First-principles data

orthorhombic K$_2$AuP (space group Cmcm), mercury atom occupying a gold lattice site (Hg$_{Au}$), 1 in 8; MS1 (remark: doubtful: it includes the strain energy of another functional's geometry); substitution energy: 1.21 eV
rhombohedral CaZnSbH (space group R3m), tin atom occupying an antimony lattice site (Sn$_{Sb}$), 1 in 8; r²SCAN; substitution energy: 1.20 eV
SnPo (space group F-43m), (110) surface, 12.7 Å film; HSE12 (remark: doubtful: this k-mesh is coarse for a metal); VBM depth below vacuum: 4.85 eV
CsRbCd2P2 (space group P-3m1), C substituting for P, 1 in 8; r²SCAN (remark: doubtful: the moment doesn't fit the electron count, so bands are partly filled on this k-mesh); total spin moment per cell: 0.535 μ_B; largest local magnetic moment (spin contribution): 0.141 μ_B
InAl5 (space group P4/mmm), neutral In-on-Al antisite (site 2 of 3), 54-atom cell, In-rich; r2SCAN+D3(BJ)-ATM; formation energy E$_f$: 0.84 eV
γ-GaSe (space group R3m), Cr substituting for Ga (site 1 of 2), 1 in 14; r2SCAN+D3(BJ) (remark: doubtful: the run may have ended in a false, metastable or unconverged electronic or spin state); computed energy separation between the highest filled and lowest empty states: 0.000 eV
Cd4HgSTe4 (space group R3m); PET-OMAD-S (machine-learned potential); E$_{form}$: -0.35 eV/atom
cubic Cs$_2$SrMgBr$_6$ (space group Fm-3m), lanthanum atom occupying a strontium lattice site (La$_{Sr}$), 25% La; r2SCAN+D3(BJ); computed largest spacing between adjacent energy levels near the Fermi level: 4.820 eV; computed energy separation between the highest filled and lowest empty states: 0.000 eV
rhombohedral W$_2$Fe$_3$Al$_2$ (space group R3m), manganese atom occupying an iron lattice site (Mn$_{Fe}$) (site 1 of 3), 1 in 12; DFT-LDA; computed energy separation between the highest filled and lowest empty states: 0.000 eV
Ga3BNP3 (space group Amm2), neutral B-on-P antisite (next to 2 B), 32-atom cell; rev-vdW-DF2; computed energy separation between the highest filled and lowest empty states: 0.000 eV
trigonal Ru$_2$Co$_5$Ni$_3$ (space group P3m1); PET-OMat-S (machine-learned potential); c$_{44}$: 83.78 GPa; Poisson's ratio (Voigt–Reuss–Hill average): 0.292
tetragonal Ti$_2$TaAg$_3$Al$_6$ (space group I4mm); r²SCAN; cell parameter a: 3.888 Å; c-axis lattice parameter: 25.74 Å